{"compound": "Al4InY5", "space_group": "P4/mmm", "system": "neutral vacant Y site (site 1 of 3), 40-atom cell, from the pure elements", "method": "HSE06 hybrid DFT", "remark": "doubtful: it includes the strain energy of another functional's geometry", "ΔE_f [eV]": 1.88}
{"compound": "PdRh3Y4", "space_group": "P4/mmm", "system": "Pt incorporated on the Rh sublattice (site 3 of 3), 1 in 12", "method": "r2SCAN meta-GGA", "mean density of states in a window of roughly ±0.4 eV centred on E_F [states/eV per atom]": 0.502}
{"compound": "AlZn7", "space_group": "C2/m", "system": "neutral H at an interstitial site, 32-atom cell, Al-rich", "method": "r2SCAN meta-GGA", "ΔE_f [eV]": 0.88}
{"compound": "Ta2NbIn2S6", "space_group": "C2", "method": "optB88-vdW", "mean density of states in a window of roughly ±0.4 eV centred on E_F [states/eV per atom]": 0.268}
{"compound": "L10 CuAu", "method": "DFT-LDA", "remark": "doubtful", "mean Fermi speed [10⁵ m/s]": 9.322}
{"compound": "(100)-oriented Ag2MgSiS4 surface", "space_group": "I-42m", "system": "11.0 Å film", "method": "GGA-PBEsol", "conduction band minimum below the vacuum level [eV]": 4.77}
{"compound": "Sn3Zn5Sr2", "space_group": "P4mm", "system": "neutral vacant Sr site (next to 4 Sn and 12 Zn), 30-atom cell, from the pure elements", "method": "r²SCAN+D3(BJ)", "ΔE_f [eV]": 3.50}
{"compound": "NiRu2Ba3O9", "space_group": "P-3m1", "system": "neutral vacant Ba site (site 1 of 2), 30-atom cell, from the pure elements", "method": "r2SCAN meta-GGA", "remark": "not the ground state; doubtful", "ΔE_f [eV]": 9.74}
{"compound": "MoB3", "space_group": "R-3m", "system": "Al substituting for B, 1 in 24", "method": "HSE06 hybrid DFT", "energy of substitution [eV]": 3.43}
{"compound": "(001)-oriented SnF3 surface", "space_group": "Fm-3m", "system": "13.0 Å film", "method": "r2SCAN meta-GGA", "ionisation energy [eV]": 7.60}
{"compound": "(110)-oriented MoMg3N4 surface", "space_group": "C2/m", "system": "11.2 Å film", "method": "r²SCAN+D3(BJ)", "ionisation energy [eV]": 4.51}
{"compound": "(11-20)-oriented Sc5C surface", "space_group": "R-3m", "system": "4.9 Å film", "method": "HSE06 hybrid DFT", "calculated VBM–CBM gap [eV]": 0.00}
{"compound": "In2ZnSc", "space_group": "Cmcm", "method": "r2SCAN meta-GGA", "mean density of states in a window of roughly ±0.4 eV centred on E_F [states/eV per atom]": 0.398}
{"compound": "(11-20)-oriented IrMnLiO6 surface", "space_group": "P312", "system": "7.5 Å film", "method": "PET-OMat-S (machine-learned potential)", "specific surface energy [J/m2]": 0.60}
{"compound": "Y5Ir3", "space_group": "P63/mcm", "system": "Hf substituting for Y (14-fold site), 1 in 20", "method": "HSE06 hybrid DFT", "energy of substitution [eV]": -0.04}
{"compound": "(101)-oriented PbAgSeF surface", "space_group": "P4/nmm", "system": "11.2 Å film", "method": "r²SCAN+SOC", "ionisation energy [eV]": 5.25}
{"compound": "In3S4", "space_group": "I41/amd", "system": "Zn incorporated on the In sublattice (6-fold site), 1 in 12", "method": "PET-MAD-S 1.6 (machine-learned potential)", "remark": "doubtful", "energy of substitution [eV]": -0.82}
{"compound": "Al2Zr3HfC2", "space_group": "P3m1", "system": "neutral vacant Al site (next to 6 Al and 6 Zr), 32-atom cell, from the pure elements", "method": "PET-OMAD-S (machine-learned potential)", "ΔE_f [eV]": 2.25}
{"compound": "FeB-type ZrGe", "method": "r²SCAN+SOC", "mean density of states in a window of roughly ±0.2 eV centred on E_F [states/eV per atom]": 0.222}
{"compound": "Hf4Se7Te", "space_group": "P3m1", "system": "neutral vacant Se site (site 7 of 7), 36-atom cell, from the pure elements", "method": "r²SCAN+D3(BJ)", "ΔE_f [eV]": 4.23}
{"compound": "Au2VNb3", "space_group": "Amm2", "method": "optB88-vdW", "mean density of states in a window of roughly ±0.4 eV centred on E_F [states/eV per atom]": 0.739}
{"compound": "Na2CN2", "space_group": "C2/m", "method": "r²SCAN+D3(BJ)", "formation enthalpy [eV per atom]": -0.64}
{"compound": "Pb2NaRbAs2", "space_group": "P3m1", "method": "MACE-MPA-0 (machine-learned potential)", "polycrystalline shear modulus in the Voigt-Reuss-Hill approximation [GPa]": 9.94, "VRH-averaged elastic modulus E [GPa]": 25.86, "elastic stiffness coefficient c11 [GPa]": 35.72, "elastic stiffness coefficient c12 [GPa]": 14.35, "elastic stiffness coefficient c13 [GPa]": 16.09, "elastic stiffness coefficient c33 [GPa]": 31.23}
{"compound": "Sn4CuAu2", "space_group": "C2/m", "method": "r2SCAN meta-GGA", "cell length a [Å]": 12.77, "lattice constant b [Å]": 4.189, "c [Å]": 7.064, "mass density [g/cc]": 9.828, "mean distance to the closest neighbouring atom [Å]": 2.699, "angle β between the conventional lattice vectors a and c [degrees]": 123.5}